InGaSe2 [R3m, no. 160] | rev-vdW-DF2 | elastic constant C33 33.08 GPa | elastic constant C44 10.02 GPa | Poisson's ratio (Hill average) 0.251
SnGeO4, 2D form, uniaxially strained by +1.6% along a shortest lattice vector, transverse dimensions unchanged | PBE | calculated smallest direct gap 2.761 eV
Ti3PtSi4 [Pm, no. 6] | PBEsol | volume 14 Å³/atom
rock salt SnTe, at the lattice parameters of BiTe | LDA (remark: doubtful: so small a gap may close between the k-points) | calculated band gap 0.0 eV [observed: unstrained SnTe (NaCl type, Fm-3m): band gap = 0.3 eV]